Computed values

C12H24CaCl2N6O7 (space group C2) was studied in r2SCAN+rVV10, where its electrons per atom (filled shells, H 1s) equals 0.5, its band centre from the valence band top (filled shells, H 1s) equals -6.69 eV, its electrons per atom (filled shells, Cl 3p) equals 5.7 and its band centre from the valence band top (filled shells, Cl 3p) equals -1.68 eV. Within r2SCAN+rVV10, AuPdBa4 (space group C2/c) is found to have a resistivity times mean free path along worst axis of 40.0 ×10⁻¹⁶ Ω m² and a spin polarisation of current of 27 %. Within DFT (r2SCAN), Rh2CaGeSi (space group I4mm) is found to have a states at the Fermi level per eV per atom of its element (Ca 3d) of 0.21, a states at the Fermi level per eV per atom of its element (Rh 4d) of 0.26, a states at the Fermi level per eV per atom of its element (Ge 4s) of 0.030, a states at the Fermi level per eV per atom of its element (Ge 4p) of 0.23 and a states at the Fermi level per eV per atom of its element (Si 3p) of 0.18. Within r2SCAN+rVV10, URb2Te3 (space group C2/m) is found to have an energy above hull of 6 meV/atom, a cohesive energy of 3.74 eV/atom, a density of 5.44 g/cm³ and a formation energy with spin-orbit coupling of -1.203 eV/atom. Within DFT (r2SCAN), InCoSc2 (space group P4/mmm) is found to have a net moment of 0.25 μB/atom. Within DFT (r2SCAN), Ir-193 Mossbauer data on PtPd2Ir (space group P4mm) is found to have an isomer shift against Ir metal (Ir) of -0.18 mm/s. Within DFT (r2SCAN), Zn3Ti2Hf3 (space group Immm) is found to have a volume of 17.7 Å³/atom. Within DFT (r2SCAN), Sn3Rh4ScSr2 (space group P-4m2) is found to have a quadrupole coupling size (Sc) of 15.3 MHz and a highest NQR line (Sc) of 3.27 MHz.